First-principles data

compound & case & method & remark & electron-impact TICS at 12 eV [Å²] & electron-impact TICS at 15 eV [Å²] & electron-impact TICS at 20 eV [Å²] & electron-impact TICS at 30 eV [Å²] & electron-impact TICS at 50 eV [Å²] & electron-impact TICS at 70 eV [Å²] \\
\hline
gaseous ZrCl3(NSi2H6) & name: trichloro(disilylamido)zirconium & binary-encounter-Bethe (BEB) theory on Hartree-Fock orbitals with an ωB97M-V threshold & not checked against measurements; Hartree-Fock's electronic state may differ from DFT's & 0.215 & 2.08 & 7.56 & 14.9 & 20.6 & 21.7 \\
gaseous SnF4(thf) & name: tetrafluoro(tetrahydrofuran)tin & binary-encounter-Bethe (BEB) theory on Hartree-Fock orbitals with an ωB97M-V threshold & not checked against measurements & 0.0359 & 0.359 & 2.58 & 7.91 & 13.5 & 15.6 \\
gaseous CrOBr2 & name: dibromooxochromium & binary-encounter-Bethe (BEB) theory on Hartree-Fock orbitals with an ωB97M-V threshold & not checked against measurements; its ionization threshold is unsure; Hartree-Fock's electronic state may differ from DFT's & 0.330 & 2.12 & 4.90 & 8.45 & 11.1 & 11.6 \\
gaseous PtOF2 & name: difluorooxoplatinum & binary-encounter-Bethe (BEB) theory on Hartree-Fock orbitals with an ωB97M-V threshold & not checked against measurements; Hartree-Fock's electronic state may differ from DFT's & 0.0106 & 0.186 & 1.16 & 3.54 & 6.05 & 7.07 \\
gaseous TiCl4(NCMe) & name: (acetonitrile)tetrachlorotitanium & binary-encounter-Bethe (BEB) theory on Hartree-Fock orbitals with an ωB97M-V threshold & not checked against measurements; Hartree-Fock's electronic state may differ from DFT's & 0.383 & 2.49 & 7.47 & 14.3 & 20.0 & 21.2 \\
gaseous Si(CF3)3 & name: tris(trifluoromethyl)silicon & binary-encounter-Bethe (BEB) theory on Hartree-Fock orbitals with an ωB97M-V threshold & not checked against measurements & 0.124 & 0.363 & 1.22 & 5.16 & 10.4 & 12.8 \\
gaseous HfCl2(OH)2 & name: dichlorodihydroxohafnium & binary-encounter-Bethe (BEB) theory on Hartree-Fock orbitals with an ωB97M-V threshold & not checked against measurements; Hartree-Fock's electronic state may differ from DFT's & 0.0702 & 1.23 & 4.27 & 8.46 & 12.0 & 12.9 \\
gaseous HfCl(OMe)3 & name: chlorotrimethoxohafnium & binary-encounter-Bethe (BEB) theory on Hartree-Fock orbitals with an ωB97M-V threshold & not checked against measurements; Hartree-Fock's electronic state may differ from DFT's & 0.444 & 2.26 & 6.12 & 12.3 & 17.9 & 19.5 \\